Simulation summary

When CsNaPuO₃ [P2₁/m] is calculated with r²SCAN, the Pu–O nearest-neighbor distance is 2.13 Å, the Na–O nearest-neighbor distance is 2.25 Å and the Cs–O nearest-neighbor distance is 2.86 Å. When Pb(OH)2 [Cm] is calculated with r²SCAN, the O–H nearest-neighbor distance is 0.97 Å and the Pb–O nearest-neighbor distance is 2.37 Å. When Zr₃Nb₂Sn₃ [P6₃/mcm] is calculated with r²SCAN, the NN Nb–Nb separation is 2.81 Å and the Zr–Sn nearest-neighbor distance is 2.90 Å. We ran r²SCAN on SrScTiPt₂ [I4̄m2] and found that its Sc–Pt nearest-neighbor distance is 2.64 Å, its Ti–Pt nearest-neighbor distance is 2.64 Å and its Sr–Pt nearest-neighbor distance is 3.44 Å. We ran r²SCAN on CaMnTi₂N₄ [Cmcm] and found that its Mn–N nearest-neighbor distance is 1.84 Å, its Ti–N nearest-neighbor distance is 1.93 Å and its Ca–N nearest-neighbor distance is 2.37 Å. We ran r²SCAN on monoclinic UFeGe and found that its U–Fe nearest-neighbor distance is 2.07 Å, its Fe–Ge nearest-neighbor distance is 2.47 Å and its U–Ge nearest-neighbor distance is 2.92 Å. We ran r2SCAN+rVV10 on C10H6F4O4 [P21/c] and found that its C–H nearest-neighbor distance is 1.09 Å, its C–O nearest-neighbor distance is 1.21 Å, its C–F nearest-neighbor distance is 1.33 Å and its NN C–C separation is 1.38 Å. We ran r2SCAN+U on Co₃Ti₃Te₂O₁₆ [Cm] and found that its Co–O nearest-neighbor distance is 1.85 Å, its Ti–O nearest-neighbor distance is 1.88 Å and its Te–O nearest-neighbor distance is 1.90 Å. We ran r2SCAN+U+rVV10 on C₂H₇K₂NO₁₃V₂ [P1̄] and found that its O–H nearest-neighbor distance is 0.97 Å, its N–H nearest-neighbor distance is 1.03 Å, its C–H nearest-neighbor distance is 1.09 Å, its C–O nearest-neighbor distance is 1.25 Å, its NN O–O separation is 1.44 Å and its V–O nearest-neighbor distance is 1.61 Å. We ran r²SCAN on ScMn₂Co₉ [R3̄m] and found that its NN Co–Co separation is 2.33 Å, its Mn–Co nearest-neighbor distance is 2.71 Å and its Sc–Co nearest-neighbor distance is 2.74 Å. When BaNi₈As₄ [I4/m] is calculated with r²SCAN, the Ni–As nearest-neighbor distance is 2.27 Å and the Ba–As nearest-neighbor distance is 3.38 Å. When Li₂PbPuCl₈ [P1̄] is calculated with r2SCAN+rVV10, the Li–Cl nearest-neighbor distance is 2.32 Å, the Pu–Cl nearest-neighbor distance is 2.57 Å and the Pb–Cl nearest-neighbor distance is 2.82 Å. When Be₄H₇Br [Pmn2₁] is calculated with r²SCAN, the Be–H nearest-neighbor distance is 1.42 Å and the Be–Br nearest-neighbor distance is 2.17 Å. We ran r2SCAN+U on Sr₂FeSnO₆ [P4/mmm] and found that its Fe–O nearest-neighbor distance is 1.93 Å, its Sn–O nearest-neighbor distance is 1.99 Å and its Sr–O nearest-neighbor distance is 2.80 Å. When Nb₃Fe₈Pt [R3m] is calculated with r²SCAN, the NN Fe–Fe separation is 2.40 Å, the Nb–Fe nearest-neighbor distance is 2.79 Å and the Fe–Pt nearest-neighbor distance is 2.82 Å. We ran r²SCAN on TlSr(CO₃)₂ [C2/c] and found that its C–O nearest-neighbor distance is 1.26 Å, its Tl–O nearest-neighbor distance is 2.45 Å and its Sr–O nearest-neighbor distance is 2.56 Å. We ran r²SCAN on Ni₃Sn₅Sb [P2/m] and found that its Ni–Sb nearest-neighbor distance is 2.52 Å and its Ni–Sn nearest-neighbor distance is 2.55 Å. We ran r²SCAN on K₂CaThO₄ [P2/m] and found that its Th–O nearest-neighbor distance is 2.28 Å, its Ca–O nearest-neighbor distance is 2.42 Å and its K–O nearest-neighbor distance is 2.75 Å. We ran r2SCAN+U on SrZnCo₂F₈ [P2/m] and found that its Co–F nearest-neighbor distance is 2.00 Å, its Zn–F nearest-neighbor distance is 2.01 Å and its Sr–F nearest-neighbor distance is 2.35 Å. We ran r²SCAN on GdMo4C4 [I4/m] and found that its Mo–C nearest-neighbor distance is 2.04 Å and its Gd–C nearest-neighbor distance is 2.68 Å. When Mg₃AgGa₂ [P4/mmm] is calculated with r²SCAN, the Mg–Ag nearest-neighbor distance is 2.86 Å and the Mg–Ga nearest-neighbor distance is 2.89 Å. When Pd₂Si [I4/mmm] is calculated with r²SCAN, the Pd–Si nearest-neighbor distance is 2.46 Å. We ran r²SCAN on KPbVO₅ [C2/c] and found that its V–O nearest-neighbor distance is 1.71 Å, its Pb–O nearest-neighbor distance is 2.04 Å and its K–O nearest-neighbor distance is 2.54 Å. When Ba₃Ag₄In₄ [C2/m] is calculated with r²SCAN, the Ag–In nearest-neighbor distance is 2.79 Å and the Ba–Ag nearest-neighbor distance is 3.39 Å.